DFT results

[HSE06-D3(BJ)//r2SCAN+rVV10] SiOCH, modeled as methylated amorphous SiO2 with 2.8 Si-CH3 and 1.4 OH per nm², inhibitor layer of chlorotrimethylsilane (bound by SiMe3Cl + H* → SiC3H9* + HCl), simulation cell cross-section 1.45 nm² (remark: r2SCAN+rVV10 missed its lab check on layers' densities and losses; another form might fill its gaps; one patch of a glass that a learned potential made; the slab may have a lower form; this layer may not form): saturated surface coverage, with filling stopped when sites run out or the energy gain per further molecule is more than 0.5 eV below that of the first = 0.7 molecules per nm²
[r2SCAN+rVV10] aminated m-HfO2(001) slab carrying bridge-bonded NH2 (3.8 nm⁻²) and bridge-bonded OH (3.8 nm⁻²), inhibitor layer of butanethiol (bound by BuSH + NH2* → C4H9S* + NH3), simulation cell cross-section 1.06 nm² (remark: this method missed its lab check on layers' densities and losses; the slab has a lower form): saturated surface coverage, with filling stopped when sites run out or the energy gain per further molecule is more than 0.5 eV below that of the first = 3.8 molecules per nm²
[rev-vdW-DF2//r2SCAN+rVV10] clean copper (111) surface, inhibitor layer of hexafluoroacetylacetone (enol) (bound by Hhfac → C5HO2F6* + ½ H2), simulation cell cross-section 1.48 nm² (remark: r2SCAN+rVV10 missed its lab check on layers' densities and losses): saturated surface coverage, with filling stopped when sites run out or the energy gain per further molecule is more than 0.5 eV below that of the first = 2.7 molecules per nm²
[rev-vdW-DF2//r2SCAN+rVV10] clean ruthenium (0001) surface, inhibitor layer of methoxytrimethylsilane (bound by SiMe3(OMe) → SiC4H11O* + ½ H2), simulation cell cross-section 1.57 nm² (remark: r2SCAN+rVV10 missed its lab check on layers' densities and losses; a molecule has in effect broken): saturated surface coverage, with filling stopped when sites run out or the energy gain per further molecule is more than 0.9 eV below that of the first = 2.5 molecules per nm²
[optB88-vdW//r2SCAN+rVV10] a-Ta2O5 slab with 4.7 surface OH per nm², inhibitor layer of butylphosphonic acid (bound by BuPO3H2 + OH* → PC4H10O3* + H2O), simulation cell cross-section 1.27 nm² (remark: r2SCAN+rVV10 missed its lab check on layers' densities and losses; one patch of a glass that a learned potential made; sensitive to the site; the slab has a lower form): saturated surface coverage, with filling stopped when sites run out or the energy gain per further molecule is more than 1.2 eV below that of the first = 4.7 molecules per nm²
[optB88-vdW//r2SCAN+rVV10] clean platinum (111) surface, inhibitor layer of ethanol (bound by EtOH → C2H5O* + ½ H2), simulation cell cross-section 1.67 nm² (remark: r2SCAN+rVV10 missed its lab check on layers' densities and losses): saturated surface coverage, with filling stopped when sites run out or the energy gain per further molecule is more than 0.5 eV below that of the first = 4.2 molecules per nm²
[HSE06-D3(BJ)//r2SCAN+rVV10] hydroxylated monoclinic ZrO2(-111), with 4.5 bridging OH per nm², inhibitor layer of 3-hexyne (bound by hexyne + H* → C6H11*), 1.33 nm² cell (remark: r2SCAN+rVV10 missed its lab check on layers' densities and losses; sensitive to the site; this layer may not form): saturated surface coverage, with filling stopped when sites run out or the energy gain per further molecule is more than 0.5 eV below that of the first = 3.0 molecules per nm²
[RPBE//r2SCAN+rVV10] bare W(110), inhibitor layer of phenol (bound by phenol → C6H5O* + ½ H2), 1.48 nm² cell (remark: r2SCAN+rVV10 missed its lab check on layers' densities and losses): saturated surface coverage, with filling stopped when sites run out or the energy gain per further molecule is more than 2.0 eV below that of the first = 3.4 molecules per nm²
[r2SCAN+rVV10] clean molybdenum (110) surface, inhibitor layer of benzaldehyde (bound by benzaldehyde → C7H5O* + ½ H2), simulation cell cross-section 1.54 nm² (remark: this method missed its lab check on layers' densities and losses): saturated surface coverage, with filling stopped when sites run out or the energy gain per further molecule is more than 2.0 eV below that of the first = 2.0 molecules per nm²
[ωB97M-V//r2SCAN+rVV10] a-Si3N4 with an areal density of 4.3 per nm² for NH2 and 4.3 per nm² for NH, inhibitor layer of benzotriazole (bound by benzotriazole + NH2* → C6H4N3* + NH3), simulation cell cross-section 1.16 nm² (remark: r2SCAN+rVV10 missed its lab check on layers' densities and losses; one patch of a glass that a learned potential made; the slab has a lower form): saturated surface coverage, with filling stopped when sites run out or the energy gain per further molecule is more than 0.6 eV below that of the first = 3.4 molecules per nm²
[RPBE//r2SCAN+rVV10] bare TiN(100), inhibitor layer of 1,2-ethanedithiol (bound by ethanedithiol → C2H5S2* + ½ H2), 1.78 nm² cell (remark: r2SCAN+rVV10 missed its lab check on layers' densities and losses): saturated surface coverage, with filling stopped when sites run out or the energy gain per further molecule is more than 0.9 eV below that of the first = 2.8 molecules per nm²
[optB88-vdW//r2SCAN+rVV10] wurtzite CoO(0001) with 5.7 bridging OH per nm² (a model of cobalt's native oxide), inhibitor layer of acetic acid (bound by AcOH + OH* → C2H3O2* + H2O), 1.40 nm² cell (remark: r2SCAN+rVV10 missed its lab check on layers' densities and losses; this method nearly closes the oxide's gap): saturated surface coverage, with filling stopped when sites run out or the energy gain per further molecule is more than 1.0 eV below that of the first = 5.7 molecules per nm²
[rev-vdW-DF2//r2SCAN+rVV10] bare Co(0001), inhibitor layer of (dimethylamino)trimethylsilane (bound by SiMe3(NMe2) → SiC5H14N* + ½ H2), 1.47 nm² cell (remark: r2SCAN+rVV10 missed its lab check on layers' densities and losses): saturated surface coverage, with filling stopped when sites run out or the energy gain per further molecule is more than 0.5 eV below that of the first = 2.0 molecules per nm²
[optB88-vdW//r2SCAN+rVV10] H-terminated Ge(100)-(2×1), one H per surface dimer atom, inhibitor layer of (dimethylamino)trimethylsilane (bound by SiMe3(NMe2) + H* → SiC3H9* + C2H7N), simulation cell cross-section 1.28 nm² (remark: r2SCAN+rVV10 missed its lab check on layers' densities and losses; the full layer is unfavourable at 200 °C and 100 Pa; this layer may not form): saturated surface coverage, with filling stopped when sites run out or the energy gain per further molecule is more than 0.5 eV below that of the first = 3.1 molecules per nm²
[HSE06-D3(BJ)//r2SCAN+rVV10] a-Al2O3 slab with 7.2 surface OH per nm², inhibitor layer of (dimethylamino)dimethyl(octyl)silane (bound by SiMe2(nOct)(NMe2) + H* → SiC10H23* + C2H7N), simulation cell cross-section 1.11 nm² (remark: r2SCAN+rVV10 missed its lab check on layers' densities and losses; one patch of a glass that a learned potential made; the slab has a lower form): saturated surface coverage, with filling stopped when sites run out or the energy gain per further molecule is more than 0.8 eV below that of the first = 2.7 molecules per nm²
[rev-vdW-DF2//r2SCAN+rVV10] amorphous WO3 with 4.1 OH/nm² (model of the native oxide on W), inhibitor layer of bis(dimethylamino)dimethylsilane (bound by SiMe2(NMe2)2 + 2 H* → SiC4H13N* + C2H7N), simulation cell cross-section 1.46 nm² (remark: r2SCAN+rVV10 missed its lab check on layers' densities and losses; one patch of a glass that a learned potential made; the first product reacted further): saturated surface coverage, with filling stopped when sites run out or the energy gain per further molecule is more than 1.1 eV below that of the first = 1.4 molecules per nm²
[optB88-vdW//r2SCAN+rVV10] native oxide of molybdenum, modeled as amorphous MoO3 with 4.1 OH per nm², inhibitor layer of 3-hexyne (bound by hexyne + H* → C6H11*), simulation cell cross-section 1.46 nm² (remark: r2SCAN+rVV10 missed its lab check on layers' densities and losses; one patch of a glass that a learned potential made): saturated surface coverage, with filling stopped when sites run out or the energy gain per further molecule is more than 0.6 eV below that of the first = 2.7 molecules per nm²
[rev-vdW-DF2//r2SCAN+rVV10] a-TiO2 slab with 4.1 surface OH per nm², inhibitor layer of butanethiol (bound by BuSH + OH* → C4H9S* + H2O), simulation cell cross-section 1.46 nm² (remark: r2SCAN+rVV10 missed its lab check on layers' densities and losses; one patch of a glass that a learned potential made; the full layer is unfavourable at 200 °C and 100 Pa): saturated surface coverage, with filling stopped when sites run out or the energy gain per further molecule is more than 0.6 eV below that of the first = 3.4 molecules per nm²